Calculated properties

corundum (Al2O3), point defect Tc_{Al}, charge +1, spin 3/2, about C3 symmetry, nucleus: Al with 6 O at 1.85 to 1.98 Å, 3.52 Å from the atom with the most spin, mean of 3 alike | PBEsol on HSE06 geometries | ²⁷Al quadrupolar coupling constant: -1.48 MHz | spin density integrated over the atom's Voronoi cell: 0.004 electrons
rutile GeO2, point defect Rh_{Ge}, charge 0, spin 1/2, about D2h symmetry, nucleus: Ge with 6 O at 1.86 to 1.92 Å, 2.9 Å from the atom with the most spin, mean of 2 alike | PBEsol on HSE06 geometries (remark: the isotropic part lacks core polarization) | isotropic ⁷³Ge hyperfine constant: 2.93 MHz | ⁷³Ge axial hyperfine parameter b (defined by A∥ = a + 2b): -0.06 MHz
non-crystalline In–Ga–Zn oxide with [In]:[Ga]:[Zn] = 1:4:1, Ga atom (neighbours O at 1.78, 1.93 and 2.11 Å; nearest metal Ga at 2.99 Å; 2.85 Å from the defect) with the most spin in its sphere at an O vacancy holding one H (charge 0; as H on metal; the missing O was bonded to 1 In and 2 Ga; nearest metals Ga at 1.7 Å, In at 2.2 Å, Ga at 2.9 Å, Ga at 3.2 Å and Ga at 3.6 Å) | LAK on r²SCAN geometries (remark: a learned potential made the glass; it may ionize in a larger cell; this form is never the stable one in HSE06) | site-projected s spin magnetisation (PAW sphere): 0.163 electrons | p-electron spin moment of the atom within its PAW sphere: 0.080 electrons | d contribution to the atomic spin moment inside the PAW sphere: 0.009 electrons
Si2H6* dissociation to 2 SiH3* on the Mo(110) surface covered with 1.7 (CH3)3CN per nm², 1.75 nm² cell | r²SCAN+rVV10//rev-vdW-DF2 (remark: the same calculation in rev-vdW-DF2 missed its lab check on clean surfaces' barriers; an adsorbed state may be short-lived; only a state on top of the layer, and a chemisorbed one may have been missed; it may split as it lands; the path may rise further; only an estimate, as no saddle converged; further bonds break past the saddle) | E_TS − E_IS, with the adsorbed reactant as initial state: 0.35 eV
Ga on Si's site near the interface of Si3N4 on the polar faces of GaN, 4.0 Å into the amorphous Si3N4 from interface 1, the Ga face, (0001), of GaN against Si3N4, at a site bonded to 4 N | HSE06 (remark: one site in one model; its rebonding leaves an atom further out short of a bond; involves a charge at which the stack's own anions bond to each other; this method missed its lab check; includes rebonding) | ΔQ (+1/-1): 10.7 amu^½ Å
BH3* → BH2* + H*, Ru(10-15), 2.4 Me-amd nm⁻² precoverage, 1.69 nm² cell, Me-amd: N,N'-dimethylacetamidinate | RPBE//rev-vdW-DF2 (remark: the clean surface's cell may differ in width; the top lies below the separated reactants or products) | TS energy shift, covered minus clean surface, gas-referenced: 0.05 eV
vitreous GeSe2, reaction Ge-Se + HF → Ge-F + H-Se of one molecule with one Ge-Se bond, at one 2.56 Å bond picked for a low transition state, with the attacked Ge bonded to 2 Se, and the leaving Se to 2 Ge at an angle of 111° to the bond | r²SCAN+rVV10 (remark: this method missed its lab check on reaction energies; a learned potential made the glass) | free energy change of the reaction at 25 °C with every gaseous species at 1 bar: 0.12 eV | free energy change of the reaction at 400 °C with every gaseous species at 1 bar: 0.64 eV | free energy change of the reaction at 900 °C with every gaseous species at 1 bar: 1.29 eV
amorphous ZrO2 on amorphous Al2O3, O atom (bonded to 3 Zr at 2.05 to 2.11 Å; 2.3 Å from the defect's centre; 1.6 Å into the amorphous ZrO2 from the interface) at an O vacancy (charge -1; spin moment 1 μB; 1.9 Å into the amorphous ZrO2 from the interface) in a stack | HSE06 ΔSCF (remark: atoms' shifts narrowly missed their lab check; one small model of the interface; the mean of any spin-split line) | defect-induced shift in the O 1s binding energy of the same atom: -0.35 eV
single Ir atom adsorbed at an A-type, square-microfaceted step of Ag(111) | RPBE (remark: the same calculation in r2SCAN+rVV10 missed its lab check on barriers; the adatom is metastable, as it's lower once it enters or rearranges the surface) | upper-terrace diffusion barrier (hopping): 0.132 eV | activation energy for adatom hopping along the foot of the step: 0.617 eV | barrier for adatom descent by rolling over the step edge, from the upper-edge site: 0.818 eV | Ehrlich–Schwöbel barrier via hopping (saddle-point energy at the step minus that on the terrace): 0.563 eV | exchange barrier for interlayer transport down the step, measured from the upper-edge site: 0.038 eV | Ehrlich–Schwoebel barrier for exchange (step-descent saddle energy minus terrace saddle energy): -0.216 eV
tetragonal NbAl3 (space group No. 139), point defect Co_{Nb} | PBEsol on r²SCAN geometries (remark: not checked against measurements) | solution energy of Co relative to bulk Co and bulk Nb: 1.55 eV
vacancy–substitutional complex V_S–Ni_Mo in a freestanding 2H-MoS2 sheet | HSE06 (remark: such sites, shapes and spins missed their lab check) | net magnetic moment from spin at q = -1: 1 μB | nearest-neighbour Ni–S distance in charge state -1: 2.20 angstrom | Bader partial charge on the Ni atom, cell charge -1: 0.56 e | net magnetic moment from spin at q = -2: 2 μB | nearest-neighbour Ni–S distance in charge state -2: 2.31 angstrom | Bader partial charge on the Ni atom, cell charge -2: 0.69 e
hexagonal TaB2 (space group No. 191), bound C–vacancy pair, with the vacancy on the Ta site,, C next to 3 B, host B displaced off the lattice sites | RPBE on rescaled r²SCAN geometries (remark: not checked against measurements; the real crystal is probably full of vacancies, unlike this ideal one) | interstitial C–vacancy binding energy without zero-point correction (positive = attractive): 0.91 eV | zero-point-corrected vacancy binding energy E_bind of interstitial C (ZPE from r2SCAN, positive when binding is favorable): 0.92 eV
amorphous In-Ga oxide (In:Ga = 1:5), Ga atom (bonded to 4 O at 1.79 to 1.91 Å) (the lower in coupling of 2 such), defect-free, quenched sample 4 | r²SCAN with semicore states (remark: such values missed their lab check; a learned potential made the glass) | gallium-71 quadrupolar coupling C_Q: 22.2 MHz
β-phase Si3N4(0001) with surface group densities of 6.0 nm⁻² (OH) and 6.0 nm⁻² (NH), reaction O-H* + ZnEt2 → O-ZnEt* + C2H6 (first ligand exchange), 1.50 nm² cell | transition-state theory on r²SCAN+rVV10 (remark: this method missed its lab check on barriers) | log₁₀ of the first-order rate constant for reaction from the adsorbed state, in s⁻¹, at 100 °C: 3.8 | log₁₀ of the first-order rate constant for reaction from the adsorbed state, in s⁻¹, at 200 °C: 5.7 | log₁₀ of the first-order rate constant for reaction from the adsorbed state, in s⁻¹, at 300 °C: 7.0 | log₁₀ of the first-order rate constant for reaction from the adsorbed state, in s⁻¹, at 400 °C: 7.9
diamond cubic Si, Pt_{Si}-Bi_{Si}, charge 0, spin 1/2, about Cs symmetry, nucleus: Si with 3 Si at 2.32 to 2.35 Å and 1 Pt at 2.33 Å, 2.33 Å from the atom with the most spin | HSE06 (remark: the ground state is unsure; rough, as it's sensitive to the k-mesh; the isotropic part lacks core polarization) | smallest-magnitude principal value of the ²⁹Si hyperfine tensor: 3.76 MHz | ²⁹Si hyperfine parameter A_2 (principal values ordered by magnitude): 3.79 MHz | silicon-29 hyperfine interaction along the principal axis of strongest coupling: -19.7 MHz
α-AlF3(11-20), reaction Al* + 3 F* + Zn(C2H5)2(g) → Al vacancy + AlF2(C2H5)(g) + ZnF(C2H5)(g) at a top Al atom (originally bonded to 5 F), 1.39 nm² cell | ωB97M-V//r²SCAN+rVV10 (remark: r2SCAN+rVV10 missed its lab check on which materials etch) | overall ΔE per removed atom: 4.59 eV
cubic ordered In0.25Al0.75As (space group No. 215), point defect S_{As}, an ordered alloy, with the pure elements as reservoirs | r²SCAN with HSE06 band edges (remark: not checked against measurements) | ΔH_f (E_F = E_VBM + E_g/2): -0.41 eV | favored charge state for the Fermi level at the gap center: 1 e
second transition state in the aqueous cleavage of the Si-C bond of SiF3-CH2SiH3 (a cluster model of SiC or SiCO) by water (helped by ethylenediamine), 3 further explicit waters, etchant at 1 mol/L, associative path; at this point: Si-O forms and H transfer | B3LYP-D4/C-PCM | Si-C bond distance (bond to the leaving group): 1.934 angstrom | unsigned wavenumber of the imaginary mode: 219 cm⁻¹ | bond-forming Si–O distance: 2.000 angstrom | angle of the bond being formed to the leaving-group bond: 88 deg
bulk solid phase of Sc2O3 (space group Ia-3), etch reaction 1/2 Sc2O3(s) + 3 CH3COOH(g) → Sc(CH3COO)3(g) + 1.5 H2O(g) | HSE06-D3(BJ)//r²SCAN+rVV10 (remark: only r2SCAN+rVV10 has a lab check's verdict) | overall ΔE per removed atom: 0.81 eV
w-AlN, point defect Os_{Al}, charge 0, spin 1/2, about Cs symmetry, nucleus: Al with 4 N at 1.89 to 1.92 Å, 3.3 Å from the atom with the most spin, mean of 2 alike | HSE06 (remark: the isotropic part lacks core polarization) | ²⁷Al principal hyperfine constant A_ii (smallest in magnitude): 3.09 MHz | intermediate-magnitude principal value of the ²⁷Al hyperfine tensor: 3.40 MHz | largest-magnitude principal component of A(²⁷Al): 4.82 MHz
amorphous In-Zn-O with In:Zn = 1:5, O atom (bonded to 5 Zn; 3.83 Å from the defect) at interstitial H (charge +1; as a hydroxyl; nearest metals Zn at 2.4 Å, Zn at 2.6 Å, Zn at 2.6 Å, Zn at 2.8 Å and Zn at 2.9 Å) | HSE06 on r²SCAN geometries (remark: such values missed their lab check; a learned potential made the glass; includes a lasting rearrangement of the glass) | ¹⁷O quadrupole coupling constant (C_Q): 1.34 MHz
hexagonal La2O3, V_{O}-Hf_{La}, charge -3, spin 1, on the O site with 4 La at a mean 2.39 Å, about Cs symmetry, nucleus: La with 7 O at 2.39 to 2.82 Å, 6.58 Å from the atom with the most spin | r²SCAN on HSE06 geometries (remark: the ground state is unsure) | spin density integrated over the atom's Voronoi cell: -0.010 electrons
m-WO3(001), clean surface, etch step *OH + *OH → *O + H2O(g) (H2O forming from OH and a neighbouring OH; once the site has reacted with 2 HF), 1.08 nm² cell | transition-state theory on RPBE//r²SCAN+rVV10 (remark: not checked against measurements; the initial surface may have a lower form; the products lie above the transition state) | log10[k(25 °C)/s⁻¹] for crossing the barrier: 1.2 | log10[k(250 °C)/s⁻¹] for crossing the barrier: 6.3 | log10[k(600 °C)/s⁻¹] for crossing the barrier: 9.0
added Ti atom in a-Si4O5N2, charge +1, Fermi level at mid-gap, mean over cells' lowest sites | DD-PBE0 on r²SCAN geometries (remark: not checked against measurements; a learned potential made the glass) | solution energy referenced to the isolated Ti atom: -3.82 eV
cubic Ni3Al (space group No. 221), bound I–vacancy pair, with the vacancy on the Ni site,, I next to 11 Ni and 1 Al, one Al atom moved from its own site to a site of Ni | r2SCAN (remark: run without spin, though r2SCAN would give the crystal moments; rough, from a coarse k-mesh) | relaxation volume ΔV_rel: 12.6 Å³
4H-SiC (space group P6₃mc) in which O replaces 6.25% of the C atoms (3.0×10²¹ cm⁻³), periodic array of neutral dopants, site beside 4 Si (hexagonal), at the undoped r2SCAN lattice, site symmetry m, no spin-orbit coupling | LAK on r²SCAN geometries (remark: not checked against measurements; the structure may be peculiar to so small a cell; another form is close in energy, and other methods may prefer it; one dopant per cell can't show mixed charge states) | number of delocalized host-band carriers per dopant atom: 0.00
non-crystalline In–Ga–Zn oxide with [In]:[Ga]:[Zn] = 10:1:1, In atom (neighbours O at 2.09, 2.09 and 2.18 Å; H at 2.00 Å; nearest metal In at 2.98 Å; 1.88 Å from the defect) with the most spin in its sphere at an O vacancy holding one H (charge 0; as H on metal; the missing O was bonded to 4 In; nearest metals In at 1.9 Å, In at 2.0 Å, In at 2.5 Å, In at 2.9 Å and In at 4.1 Å) | LAK on r²SCAN geometries (remark: a learned potential made the glass; it may ionize in a larger cell; this form is never the stable one in HSE06) | site-projected s spin magnetisation (PAW sphere): 0.061 electrons | p-electron spin moment of the atom within its PAW sphere: 0.067 electrons | d contribution to the atomic spin moment inside the PAW sphere: 0.009 electrons
4H-SiC (space group No. 186), point defect Cd_{Si}, 4H polytype, hexagonal (h) Si site, charge +1, 3 unpaired electrons | HSE06 (partly with r²SCAN force constants) + T-matrix (remark: not checked against measurements; the defect's scattering is probably a little low; a charged defect's resonance can depend on the cell's size; leaves out scattering by the defect's spin or reorientation; from a small supercell, whose images affect the defect strongly) | ν_res, lowest resonant scattering frequency of phonons, sharp or broad, from phase shifts: 3.7 THz
gaseous CH3C≡CH, name: propyne | G0W0@ωB97X-D3(BJ)//ωB97X-D3(BJ) | ionisation energy of occupied level 1, counted from the highest, degenerate levels grouped: 10.6 eV | ionisation energy of occupied level 2, counted from the highest, degenerate levels grouped: 15.3 eV | ionisation energy of occupied level 3, counted from the highest, degenerate levels grouped: 15.7 eV | ionisation energy of occupied level 4, counted from the highest, degenerate levels grouped: 18.0 eV
polar o-HfO2 with 6.25% of the cations replaced by Y and 1.56% of the O sites left vacant as compensation, (001) film at -1% biaxial strain, one quasi-random Hf30Y2O63 cell, lowest unconstrained path found for polarization reversal in 32 formula units | r²SCAN+rVV10 (remark: not checked against measurements; the path passes a structure below both polar states) | polarization reversal barrier: 32.9 meV per formula unit
supported Ni2 cluster on low-cristobalite SiO2(101) covered with OSiMe3 at 2.4 groups/nm² and OH at 2.4 groups/nm² | r²SCAN+rVV10 (remark: this method missed its lab check; reactions weren't searched for, so a lower one may exist) | energy of the surface-bond-breaking configuration relative to the lowest-energy intact configuration: -0.71 eV
exchange reaction WH(CH3)5(g) + BH3(g) → WH2(CH3)4(g) + BH2CH3(g) | r²SCAN-D4//ωB97X-D3(BJ) (remark: not checked against measurements) | enthalpy change of the reaction at 298 K: -66.6 kJ mol⁻¹